crystal & symmetry & system & method & result \\
\hline
rhombohedral Mg$_{3}$Zn$_{2}$Se$_{2}$Te$_{3}$ & R3m & under biaxial strain of +2% in the (10-10) plane & DFT (PBEsol) & atomic volume 29.0 Å³ per atom \\
In2Ga2P3As & Cmm2 & - & DFT (PBEsol) & compression modulus 71 GPa \\